First-principles data

amorphous Ga-Zn oxide (Ga:Zn = 1:1), O atom (bonded to 1 Ga and 3 Zn; 3.44 Å from the defect) at interstitial H (charge -1; as a hydroxyl; nearest metals Zn at 2.5 Å, Ga at 2.6 Å, Ga at 2.6 Å, Zn at 2.7 Å and Zn at 2.9 Å) by r2SCAN (remark: such values missed their lab check; a learned potential made the glass; metals trap two of the electrons) => ¹⁷O QCC (C_Q) -2.76 MHz, electric field gradient asymmetry parameter 0.83
amorphous phase of In-Ga-Zn-O with 3:2:1 cation stoichiometry, O atom (bonded to 2 In and 1 Ga at 1.84 to 2.11 Å), defect-free, quenched sample 6 by r2SCAN (remark: such values missed their lab check; a learned potential made the glass) => ¹⁷O QCC (C_Q) 5.97 MHz, electric field gradient asymmetry parameter 0.45
a-In-Ga-O (cation ratio In:Ga = 1:1), O atom (bonded to 1 In and 2 Ga; 3.45 Å from the defect) at interstitial H (charge +1; as a hydroxyl; nearest metals In at 2.6 Å, In at 2.6 Å, In at 3.0 Å, In at 3.4 Å and In at 3.4 Å) by HSE06 on r2SCAN geometries (remark: such values missed their lab check; a learned potential made the glass) => ¹⁷O QCC (C_Q) 6.95 MHz
amorphous-phase In2O3, O atom (bonded to 4 In; 3.51 Å from the defect) at an O vacancy holding two H (charge +2; as one H on metal and a hydroxyl; the missing O was bonded to 3 In; nearest metals In at 2.2 Å, In at 2.3 Å, In at 2.4 Å, In at 3.2 Å and In at 3.2 Å) by HSE06 on r2SCAN geometries (remark: such values missed their lab check; a learned potential made the glass) => ¹⁷O QCC (C_Q) -2.82 MHz
amorphous InGaZnO4 of low density (5.53 g/cm³), O atom (bonded to 1 In, 1 Ga and 2 Zn; 3.89 Å from the defect) at interstitial H (charge +1; as a hydroxyl; nearest metals Ga at 2.3 Å, Zn at 2.3 Å, Zn at 2.7 Å, Ga at 2.8 Å and In at 3.0 Å) by HSE06 on r2SCAN geometries (remark: such values missed their lab check; a learned potential made the glass) => ¹⁷O QCC (C_Q) 2.83 MHz
a-In-Zn-O (cation ratio In:Zn = 1:3), O atom (bonded to 2 In and 3 Zn; to 1 In and 3 Zn without the defect; 3.10 Å from the defect) at interstitial H (charge -1; as a hydroxyl; nearest metals Zn at 2.2 Å, Zn at 2.4 Å, Zn at 2.5 Å, Zn at 2.5 Å and Zn at 2.6 Å) by HSE06 on r2SCAN geometries (remark: such values missed their lab check; a learned potential made the glass; it may ionize in a larger cell; metals trap two of the electrons, and in HSE06 such forms are almost never as stable as charge +1) => ¹⁷O QCC (C_Q) -2.56 MHz
a-In-Ga-O (cation ratio In:Ga = 2:1), O atom (bonded to 2 In and 1 Ga; 3.10 Å from the defect) at an O vacancy holding one H (charge +1; as H on metal; the missing O was bonded to 1 In and 2 Ga; nearest metals Ga at 1.8 Å, Ga at 2.0 Å, In at 2.6 Å, In at 3.3 Å and In at 3.3 Å) by HSE06 on r2SCAN geometries (remark: such values missed their lab check; a learned potential made the glass) => ¹⁷O QCC (C_Q) 5.49 MHz
amorphous phase of In-Ga-Zn-O with 1:3:6 cation stoichiometry, O atom (bonded to 1 Ga and 3 Zn at 1.87 to 2.06 Å), defect-free, quenched sample 7 by HSE06 on r2SCAN geometries (remark: such values missed their lab check; a learned potential made the glass) => ¹⁷O QCC (C_Q) -2.37 MHz
amorphous phase of In-Ga-Zn-O with 1:4:1 cation stoichiometry, O atom (bonded to 3 Ga; 3.99 Å from the defect) at an O vacancy (charge +2; the missing O was bonded to 1 In, 1 Ga and 1 Zn; nearest metals Zn at 2.2 Å, In at 2.4 Å, Ga at 2.7 Å, Ga at 3.2 Å and Ga at 3.8 Å) by LAK on r2SCAN geometries (remark: such values missed their lab check; a learned potential made the glass) => ¹⁷O QCC (C_Q) 4.54 MHz
amorphous phase of In-Ga-Zn-O with 2:1:2 cation stoichiometry, O atom (bonded to 3 In and 1 Zn at 2.09 to 2.49 Å), defect-free, quenched sample 6 by r2SCAN (remark: such values missed their lab check; a learned potential made the glass) => ¹⁷O QCC (C_Q) 4.76 MHz, electric field gradient asymmetry parameter 0.25
amorphous phase of In-Ga-Zn-O with 1:1:2 cation stoichiometry, O atom (bonded to 1 In, 1 Ga and 1 Zn; 3.14 Å from the defect) at interstitial H (charge +1; as a hydroxyl; nearest metals Ga at 2.5 Å, In at 2.7 Å, Zn at 2.7 Å, Zn at 2.7 Å and Zn at 2.9 Å) by LAK on r2SCAN geometries (remark: such values missed their lab check; a learned potential made the glass) => ¹⁷O QCC (C_Q) 4.93 MHz
a-In-Zn-O (cation ratio In:Zn = 5:1), O atom (bonded to 3 In and 1 Zn at 2.02 to 2.30 Å), defect-free, quenched sample 5 by r2SCAN (remark: such values missed their lab check; a learned potential made the glass) => ¹⁷O QCC (C_Q) -2.36 MHz, electric field gradient asymmetry parameter 0.89